First-principles data

| compound | space group | functional | remark | conduction-band effective mass [m0] |
|---|---|---|---|---|
| ordered Sn0.0625Ge0.0625Si0.875 | P-42m | DFT (PBEsol) | doubtful: the gap is so narrow that the bands may be inverted | 0.26 |